DFT results

| Compound | Symmetry | Functional | Result |
|---|---|---|---|
| Bi3InO6 | R-3 | HSE06 | calculated band gap 3.31 eV |
| C₂ScW | R3̄m | r2SCAN | magnetic moment 0.00 μB/atom |